First-principles data

Q: What does rigid-ion Morse (force field) give for low quartz (silicon dioxide)?
A: The elastic-constant Debye temperature T_D is 550.8 K.
In experiments on it, the Debye temperature is 560 K (quartz, single crystal, low-temperature limit).

Task: estimate the DFT-r2SCAN result for AgSeTl (No. 62).
Answer: elastic-constant Debye temperature T_D 141.2 K

Task: estimate the DFT-r2SCAN result for Co (Fm-3m).
Answer: elastic-constant Debye temperature T_D 508.9 K
As measured, Co (Fm-3m) has a Debye temperature of 410 K (cubic).

Task: estimate the DFT-PBE result for Ni (Fm-3m).
Answer: elastic-constant Debye temperature T_D 487.9 K
As measured, Ni (Fm-3m) has a Debye temperature of 450 K (fcc).

Task: estimate the DFT-PBEsol result for B2 GaRu.
Answer: elastic-constant Debye temperature T_D 436.9 K

Q: What does GFN1-xTB (tight binding) give for Ge9Sn (No. 160)?
A: The elastic-constant Debye temperature T_D is 273.5 K.

Task: estimate the MACE-MPA-0 (machine-learned potential) result for Al5As4Sb (No. 8).
Answer: elastic-constant Debye temperature T_D 334.1 K

Task: estimate the DFT-PBEsol result for hexagonal niobium diboride.
Answer: elastic-constant Debye temperature T_D 886.5 K
When it is measured, the Debye temperature is 606 K (calorimetric, low-temperature heat capacity).

Q: What does EAM (force field) give for CoFe (No. 65)?
A: The elastic-constant Debye temperature T_D is 425.8 K.

Q: What does DFT-PBE give for BMn3 (No. 63) (remark: doubtful)?
A: The elastic-constant Debye temperature T_D is 702.1 K.

Q: What does DFT-PBEsol give for MnRh2Lu (Fm-3m)?
A: The elastic-constant Debye temperature T_D is 296.3 K.

Q: What does DFT-PBEsol give for AlGaIn2Sb4 (No. 25)?
A: The elastic-constant Debye temperature T_D is 222.3 K.

Task: estimate the DFT-PBEsol result for sudburyite (palladium monoantimonide) (No. 194) (started as P63/mmc).
Answer: elastic-constant Debye temperature T_D 236.3 K

Q: What does DFT-PBEsol give for ferrite (elemental iron)?
A: The elastic-constant Debye temperature T_D is 525.7 K.
In experiments on it, the Debye temperature is 470 K (α).

Task: estimate the DFT-PBEsol result for GePt2SiTi2 (No. 115).
Answer: elastic-constant Debye temperature T_D 349.0 K

Q: What does DFT-PBEsol give for AlInMgO4 (No. 160)?
A: The elastic-constant Debye temperature T_D is 552.1 K.

Task: estimate the revPBE+D3(BJ) result for Cd2SeTe2Zn (No. 156).
Answer: elastic-constant Debye temperature T_D 155.8 K

Q: What does DFT-PBEsol give for AlGa2In3Sb6 (No. 21)?
A: The elastic-constant Debye temperature T_D is 220.7 K.

Task: estimate the PET-OMat-S (machine-learned potential) result for AlGaSb2 (No. 10).
Answer: elastic-constant Debye temperature T_D 245.9 K

Q: What does DFT-PBE give for TaVN2 (Imm2)?
A: The elastic-constant Debye temperature T_D is 711.6 K.

Q: What does DFT-r2SCAN give for GaLu5N8Y2 (No. 123)?
A: The elastic-constant Debye temperature T_D is 522.4 K.

Q: What does DFT-PBEsol give for BInSb2 (No. 115)?
A: The elastic-constant Debye temperature T_D is 243.8 K.

Task: estimate the DFT-PBEsol result for GaAl2Sb3 (P3m1).
Answer: elastic-constant Debye temperature T_D 271.6 K

Task: estimate the DFT-PBEsol result for Lu2Si2O7 (lutetium disilicate) (No. 12).
Answer: elastic-constant Debye temperature T_D 466.3 K